Computed values

Compound	Symmetry	Theory	Mean atomic volume [A^3/atom]
Si4Ti2V3	P21/c	PET-OMat-S (machine-learned potential)	13.9